Computed values

DFT (PBEsol) gives LuCdSn (F-43m, No. 216) a density of 8.764 g/cm³, a mean distance to the nearest neighbour of 2.924 Å, a lattice constant a of 6.752 Å and a mean distance from the Cd site to its 8 nearest neighbours of 2.924 Å.